{"compound": "Ba2OS", "space_group": "P3m1", "system": "(11-20) surface, 4.6 Å film", "method": "GGA-PBE", "mean distance to the nearest neighbour [Å]": 2.577, "distance between the film's outermost nuclei [Å]": 2.653, "shortest distance between two atoms [Å]": 2.429}
{"compound": "spinel zinc indate", "space_group": "Fd-3m", "system": "neutral antisite Zn on the In sublattice, 28 atoms per supercell", "method": "GGA-PBE", "mean outward shift of the defect site's first shell of neighbours [Å]": -0.052, "largest shift of a host atom [Å]": 0.081}
{"compound": "monoclinic As4 Ga1 In4 Sb1", "space_group": "Cm", "system": "neutral antisite Ga on the In sublattice (site 1 of 4), 30-atom simulation cell, with respect to the elemental phases", "method": "GGA-PBE", "remark": "doubtful: it includes the strain energy of another functional's geometry", "formation energy [eV]": -0.31}
{"compound": "monoclinic ZrTiO4 (zirconium titanate)", "space_group": "P2_1/m", "system": "(010) surface plane, 7.7 Å thick film", "method": "GGA-PBEsol", "mean distance to the nearest neighbour [Å]": 1.859, "distance between the film's outermost nuclei [Å]": 6.224, "shortest distance between two atoms [Å]": 1.797}